With B3LYP-D4/C-PCM, we obtain for the transition state in the aqueous cleavage of the Hf-N bond of HfF3-NHHf(OH)3 (a cluster model of the oxidised surface of a nitride of Hf) by water (3 further explicit waters, in pure water, hydrolysis; at this point: Hf-N breaks) a Hf-N bond distance (bond to the leaving group) of 3.513 Å and a magnitude of the imaginary frequency ν‡ of 72 cm⁻¹. Calculations on the first transition state in the aqueous cleavage of the Hf-N bond of HfF3-NHHf(OH)3 (a cluster model of the oxidised surface of a nitride of Hf) by HF with H3O⁺ (3 further explicit waters, etchant at 1 mol/L, its parts already together, a path on which the metal first binds the new group; at this point: Hf-F forms) with B3LYP-D4/C-PCM yield a Hf-N bond distance (bond to the leaving group) of 2.268 Å, a magnitude of the imaginary frequency ν‡ of 126 cm⁻¹, a r(Hf–F, forming) of 2.998 Å and an attack angle relative to the bond to the leaving group of 66 deg. With ωB97X-D3(BJ), we obtain for the transition state of the gas-phase reaction Hf(N(CH3)2)3Cp + HOSiH2OSiH2OH → Hf(OSiH2OSiH2OH)(N(CH3)2)2Cp + HN(CH3)2 (singlet path; path: direct proton transfer from the second OH; second reactant: a molecular model of a pair of neighbouring silanols; surface modeled: silica) a Hf···N separation in the bond undergoing cleavage of 2.14 Å, a Hf-N Mayer bond order (breaking bond) of 0.81, a H-O distance (shorter breaking bond) of 0.99 Å, a H-O Mayer bond order (shorter breaking bond) of 0.84, a H-O distance (longer breaking bond) of 1.02 Å and a H-O Mayer bond order (longer breaking bond) of 0.75. With ωB97X-D3(BJ), we obtain for the gas-phase silylation reaction Hf(N(CH3)2)4 + Si2H6 → Hf(N(CH3)2)3(SiH3) + SiH3N(CH3)2 a distance between the Hf and N atoms of the reacting bond in the first reactant of 2.05 Å, a Mayer bond order of the reacting Hf-N bond in the first reactant of 1.04, a Hf partial charge in the first reactant (Hirshfeld scheme) of 0.70 e, a length of the reacting Si–Si bond in the second reactant of 2.33 Å, a Si-Si Mayer bond order (reacting bond, second reactant) of 0.95 and a net atomic charge of the reacting Si in reactant 2 by Hirshfeld partitioning of 0.2 e.